Simulation summary

Y4HfRh5 (space group P4/mmm, no. 123), (110) slab, 7.0 Å film
functional: HSE06
N(E) within ~0.2 eV of E_F: 0.523 states/eV per atom

TiPt3S3Se5 (space group Cm), Bi substituting for Se (site 5 of 5), 1 in 10
functional: LDA
remark: doubtful: it includes the strain energy of another functional's geometry
substitution energy: 0.56 eV

Ga4Al2P3Sb3 (space group P3m1, no. 156), Sn_Ga center (site 4 of 4), 1 in 12
functional: MACE-MPA-0+D3(BJ) (machine-learned potential)
substitution energy: 0.70 eV

Ba2Pt5Ga4 (space group Fmmm, no. 69), neutral V_Ba center, 33-atom cell, from the pure elements
functional: HSE06
remark: doubtful: it includes the strain energy of another functional's geometry
energy of formation: 2.66 eV

SnGeTe2 (space group Pm, no. 6), neutral V_Te center (site 4 of 4), 32-atom cell, from the pure elements
functional: PBEsol
remark: doubtful
energy of formation: 1.75 eV

BaAuNiSn2 (space group P4/nmm), (100) surface, 7.0 Å film
functional: HISS+SOC
N(E) within ~0.2 eV of E_F: 0.423 states/eV per atom

B6N3P2As (space group P3m1, no. 156), neutral V_N center (site 3 of 3), 48-atom cell
functional: LDA
N(E) within ~0.4 eV of E_F: 0.081 states/eV per atom

CsClF6 (space group R-3m), (11-20) surface, 5.7 Å film
functional: HSE06
ionization energy: 8.66 eV

CoSeBr (space group Pmmn, no. 59), ultrathin sheet, 2 layers
functional: r2SCAN+rVV10
cleaving energy: 0.30 J/m^2

Ir2MnTe6 (space group C2/m, no. 12), (010) slab, 4.0 Å film
functional: PBEsol
magnetization M: 0.35 μB per atom

Li3As (space group P6_3/mmc, no. 194), neutral Ar_i center, 24-atom cell, As-rich
functional: PBEsol
energy of formation: 2.22 eV

Cd2SnSe3S (space group P1)
functional: PET-OMAD-S (machine-learned potential)
aggregate shear-wave velocity V_S: 1.671 km/s
Debye characteristic temperature from elastic data: 184.8 K

CoTeMoO6, neutral Mo vacancy in a sheet, 36-atom cell
functional: HSE06
remark: not the ground state
calculated maximum gap around the Fermi energy: 2.964 eV
calculated E_LUMO − E_HOMO: 2.964 eV
total spin moment per cell: 14 Bohr magnetons
largest on-site spin moment: 2.720 Bohr magnetons

Na2CN2 (space group C2/m, no. 12), (100) slab, 11.8 Å film
functional: SOGGA
ionization energy: 3.98 eV

LaYNiCu (space group F-43m), (110) surface, 4.9 Å film
functional: optB88-vdW
calculated electronic band gap: 0.00 eV

TeP2O6F2 (space group P-3, no. 147), ultrathin sheet, 1 layer
functional: PBEsol+D3(BJ)
remark: doubtful: it includes the strain energy of another functional's geometry
enthalpy of formation: -1.98 eV per atom

Ga2AlAsSb2 (space group Pm, no. 6), Mg_Ga center (site 1 of 4), 1 in 8
functional: HSE06
calculated maximum gap around the Fermi energy: 0.364 eV
calculated E_LUMO − E_HOMO: 0.000 eV

Ba3RuCu2O9 (space group P-3m1, no. 164), neutral V_Ba center (site 1 of 2), 30-atom cell
functional: r2SCAN
average nearest-neighbor outward relaxation at the defect site: 0.032 Å
max. displacement of host atoms: 0.166 Å

ScTiIr (space group P-62m, no. 189)
functional: PET-MAD-S 1.6 (machine-learned potential)
compression modulus: 117 GPa

Ir14PtAl3 (space group Cmmm), middle pair
functional: HISS
N(E) within ~0.4 eV of E_F: 0.552 states/eV per atom

TaPdTe2 (space group P2_1/c, no. 14)
functional: rVV10
lowest optical phonon frequency at Γ (imaginary shown as negative): 44.18 1/cm

InAl2NP2 (space group Imm2, no. 44)
functional: HSE06
calculated maximum gap around the Fermi energy: 1.718 eV
calculated E_LUMO − E_HOMO: 1.718 eV

KHfO3 (space group C2/c), (010) surface, 11.4 Å film
functional: HSE12s
calculated min. direct gap: 1.067 eV

Fe10Si (space group C2/m, no. 12), (100) slab, 5.0 Å film
functional: r2SCAN
E_vac − E_F: 4.01 eV